Computed values

## Ba₄SnSb₄ in No. 137
r2SCAN+rVV10 results
rms displacement at 298 K (Ba, c): 0.130 Å
rms displacement at 298 K (Ba, perpendicular to c): 0.123 Å
rms displacement at 298 K (Sn, c): 0.104 Å
rms displacement at 298 K (Sn, perpendicular to c): 0.110 Å
rms displacement at 298 K (Sb, c): 0.128 Å
rms displacement at 298 K (Sb, perpendicular to c): 0.120 Å